Calculated properties

With harmonic transition-state theory on rev-vdW-DF2, we obtain for the reaction CH3CH2C(C)O* → CH3CHC(C)O* + H* on Mo(321) (remark: this method missed its lab check on barriers) a log10 of the forward rate constant in s⁻¹ (200 °C) of 8.5, a log10 of the forward rate constant in s⁻¹ (300 °C) of 9.3, a log10 of the forward rate constant in s⁻¹ (400 °C) of 9.8 and a log10 of the backward rate constant in s⁻¹ (300 °C, per site at unit coverages) of 6.5. With harmonic transition-state theory on r2SCAN+rVV10//rev-vdW-DF2, we obtain for the reaction Al(CH3)(Cp)* → Al(CH3)* + (Cp)* on Al/Co-terminated CoAl(110) (remark: the same calculation in rev-vdW-DF2 missed its lab check on barriers; the energy of spin polarization is rev-vdW-DF2's; the slab's lower magnetic state isn't used) a log10 of the forward rate constant in s⁻¹ (200 °C) of 6.7, a log10 of the forward rate constant in s⁻¹ (300 °C) of 7.9, a log10 of the forward rate constant in s⁻¹ (400 °C) of 8.7 and a log10 of the backward rate constant in s⁻¹ (300 °C, per site at unit coverages) of 8.5. With harmonic transition-state theory on RPBE//rev-vdW-DF2, we obtain for CH3CH2CH2C(a) → CH3CH2CHC(a) + H(a) on the Ir(111) facet a log10 of the forward rate constant in s⁻¹ (200 °C) of 3.5, a log10 of the forward rate constant in s⁻¹ (300 °C) of 5.1, a log10 of the forward rate constant in s⁻¹ (400 °C) of 6.3 and a log10 of the backward rate constant in s⁻¹ (300 °C, per site at unit coverages) of 7.1. With harmonic transition-state theory on r2SCAN+rVV10//rev-vdW-DF2, we obtain for the H-elimination step cyclo[C(CHC)CHCHCHCHCH]* → cyclo[C(CHC)CHCCHCHCH]* + H* on an Ru(0001) slab (remark: the same calculation in rev-vdW-DF2 missed its lab check on barriers) a log10 of the forward rate constant in s⁻¹ (200 °C) of 5.4, a log10 of the forward rate constant in s⁻¹ (300 °C) of 6.7, a log10 of the forward rate constant in s⁻¹ (400 °C) of 7.7 and a log10 of the backward rate constant in s⁻¹ (300 °C, per site at unit coverages) of 8.1. With harmonic transition-state theory on RPBE//rev-vdW-DF2, we obtain for the elementary step cyclo[C(CH2CH3)(SiCl)CHCHCHCH]_ads → cyclo[C(CH2CH3)(Si)CHCHCHCH]_ads + Cl_ads at the Si-terminated NiSi2(111) surface a log10 of the forward rate constant in s⁻¹ (200 °C) of 4.5, a log10 of the forward rate constant in s⁻¹ (300 °C) of 6.2, a log10 of the forward rate constant in s⁻¹ (400 °C) of 7.4 and a log10 of the backward rate constant in s⁻¹ (300 °C, per site at unit coverages) of 5.7. With harmonic transition-state theory on optB88-vdW//rev-vdW-DF2, we obtain for the reaction Ni(iPr-dad)* → Ni(CH3CH(CH3)NCHCHNC(CH3)CH3)* + H* on Ni(111) (iPr-dad: 1,4-diisopropyl-1,4-diazabutadiene) (remark: the same calculation in rev-vdW-DF2 missed its lab check on barriers) a log10 of the forward rate constant in s⁻¹ (200 °C) of 7.8, a log10 of the forward rate constant in s⁻¹ (300 °C) of 8.8, a log10 of the forward rate constant in s⁻¹ (400 °C) of 9.4 and a log10 of the backward rate constant in s⁻¹ (300 °C, per site at unit coverages) of 7.5. With harmonic transition-state theory on rev-vdW-DF2, we obtain for the reaction COOH* → CO* + OH* on Al/Ir-terminated IrAl(110) (remark: this method missed its lab check on barriers) a log10 of the forward rate constant in s⁻¹ (200 °C) of 5.1, a log10 of the forward rate constant in s⁻¹ (300 °C) of 6.5, a log10 of the forward rate constant in s⁻¹ (400 °C) of 7.4 and a log10 of the backward rate constant in s⁻¹ (300 °C, per site at unit coverages) of -2.4. Calculations on hydrogen transfer from adsorbed CH2NH to the N-terminated ε-TaN(10-11) surface to form adsorbed CH2N with harmonic transition-state theory on rev-vdW-DF2 (remark: this method missed its lab check on barriers) yield a log10 of the forward rate constant in s⁻¹ (200 °C) of -1.1, a log10 of the forward rate constant in s⁻¹ (300 °C) of 1.4, a log10 of the forward rate constant in s⁻¹ (400 °C) of 3.2, a log10 of the backward rate constant in s⁻¹ (300 °C, per site at unit coverages) of -2.8 and a log10 of the reaction probability per collision from the gas (300 °C) of 0.0.